Simulation summary

bare MgO(100), surface Mg atom (bonded to 5 O, and to C of the adsorbate; 0.1 Å above the adsorbate-free surface's top heavy atom) beside intact adsorbed CF2, coverage 0.71 per nm² by HSE06 ΔSCF on r²SCAN+rVV10 geometries (remark: its lab check passed, but had no case like this; at best metastable, as a reacted form is lower) → Mg 2p3/2 binding energy shift relative to the substrate peak 0.38 eV
clean NiAl(110), Mg atom (bonded to 5 C, and to 2 Ni and Al of the surface) of intact adsorbed MgCp2, coverage 1.08 per nm² by RPBE ΔSCF on r²SCAN+rVV10 geometries (remark: not checked against measurements; partly dissociated, with a bond stretched by over 18%) → core-level Mg 2p3/2 binding-energy shift (relative to Mg bonded to 10 C in gaseous MgCp2, after adding the adsorbate-free surface's work function) -1.54 eV
(101) surface of α-cristobalite SiO2 with a single-silanol density of 4.9 nm⁻², Mg atom (in H2MgN; bonded to N, and to 2 O of the surface) of the adsorbed product of the step O-Mg(C5H5)* + NH3 → O-Mg(NH2)* + CpH (earlier: MgCp2 binds at O-H and loses Cp as CpH), coverage 0.61 per nm² by PBEsol ΔSCF on r²SCAN+rVV10 geometries (remark: not checked against measurements; the product may have lower forms) → core-level Mg 2p3/2 binding-energy shift (relative to Mg bonded to 10 C in gaseous MgCp2) -0.27 eV
bare RuAl(110), Mg atom (bonded to 4 C, and to 2 Ru of the surface) of intact adsorbed MgCp2, coverage 1.00 per nm² by r²SCAN ΔSCF on r²SCAN+rVV10 geometries (remark: not checked against measurements; partly dissociated, with a bond stretched by over 18%; at best metastable, as a reacted form is lower) → core-level Mg 2p3/2 binding-energy shift (relative to Mg bonded to 10 C in gaseous MgCp2, after adding the adsorbate-free surface's work function) -1.67 eV, initial-state part of the Mg 2p3/2 shift (relative to Mg bonded to 10 C in gaseous MgCp2, after adding the adsorbate-free surface's work function) 0.88 eV, final-state (screening) part of the Mg 2p3/2 shift (relative to Mg bonded to 10 C in gaseous MgCp2, after adding the adsorbate-free surface's work function) -2.55 eV
adsorbate-free Cu (111) facet, Mg atom (in C5H5Mg; bonded to 5 C, and to 3 Cu of the surface) of reacted MgCp2 (split into C5H5Mg (on Cu) and C5H5 (on Cu)), coverage 1.14 per nm² by RPBE ΔSCF on r²SCAN+rVV10 geometries (remark: not checked against measurements; other products may be lower) → core-level Mg 2p3/2 binding-energy shift (relative to Mg bonded to 10 C in gaseous MgCp2, after adding the adsorbate-free surface's work function) -1.99 eV
gaseous bis(ethylcyclopentadienyl)magnesium (Mg(EtCp)2), Mg atom (bonded to 10 C), isolated molecule by RPBE ΔSCF on r²SCAN+rVV10 geometries (remark: its lab check passed, but lacked some of these elements) → core-level Mg 2p3/2 binding-energy shift (relative to Mg bonded to 10 C in gaseous MgCp2) -0.30 eV
amorphous InGaZnO4 with 6.9 OH groups/nm², Mg atom (bonded to 6 C, and to 2 O of the surface) of intact adsorbed MgCp2, coverage 0.86 per nm² by r²SCAN ΔSCF on r²SCAN+rVV10 geometries (remark: not checked against measurements; one small patch, and a learned potential made the glass; the surface is metastable, as it has a lower form; partly dissociated, with a bond stretched by over 18%; a bond of the surface opens) → core-level Mg 2p3/2 binding-energy shift (relative to Mg bonded to 10 C in gaseous MgCp2) -1.36 eV, initial-state part of the Mg 2p3/2 shift (relative to Mg bonded to 10 C in gaseous MgCp2) -0.43 eV, final-state (screening) part of the Mg 2p3/2 shift (relative to Mg bonded to 10 C in gaseous MgCp2) -0.93 eV